Computed values

KSr2AsBr2 (P-6m2, no. 187) by PBE+D3(BJ) => formation energy -1.84 eV atom⁻¹